Simulation summary

formula; space group; functional; result
Rb4CaMn3F12; Im-3m; r2SCAN+U; largest on-site spin moment (sphere-integrated) 4.23 μB
iron tetrafluoride; P21/c; r2SCAN+U+rVV10; mean combined spin moment of each Fe atom and the polarization it induces 4 μB
Y2SbSe; Pmmn; r2SCAN+rVV10; atomic volume 26.6 A^3/atom
post-aragonite barium carbonate; -; r²SCAN; "5p orbital population per Ba atom (occupied states) 6.0; occupied Ba 5p band center relative to the valence band maximum -10.98 eV; 2p orbital population per C atom (occupied states) 1.4; occupied C 2p band center relative to the valence band maximum -5.86 eV; 2p orbital population per O atom (occupied states) 4.9; occupied O 2p band center relative to the valence band maximum -3.03 eV"
Ba4CrSn3O12; Im-3m; r2SCAN+U; computed electronic band gap 0.64 eV
AuCuHfZn; F-43m; r²SCAN; atomic volume 16.0 A^3/atom
Cd3Cl8Cu; C2/m; r2SCAN+U+rVV10; "energy above the ground-state hull 28 meV per atom; D_calc 4.00 g cm⁻³"
As4Ni6P2Sr3; Immm; r²SCAN; ΔEf -0.78 eV per atom
Cl8KPb2U; P2/m; r2SCAN+U; "electron effective mass along b 0.39 m0; electron effective mass me* at 15° from c 1.3 m0; effective mass of conduction electrons along a direction inclined 15° to the reciprocal lattice vector a* 5.8 m0"
AgMg2GaS4; I-42m; r²SCAN; "band-gap shift per unit pressure 62.7 meV/GPa; computed ∂Eg/∂(ln V) -3.96 eV; computed rate of change of the minimum vertical gap with the natural logarithm of volume -3.88 eV; hydrostatic bulk modulus 63.2 GPa"
CoFeMg14O16; Pmmm; r2SCAN+U shifted to the HSE06 gap; "real part of the refractive index for E ∥ a at 589 nm 1.78; real part of the refractive index for E ∥ b at 589 nm 1.78; c-axis refractive index at 589 nm 1.76"
CsRbS4Y2; P-6m2; r2SCAN + SOC; "spin-orbit-induced spin splitting in the valence band 0.00 meV; spin splitting of the conduction band 0.00 meV"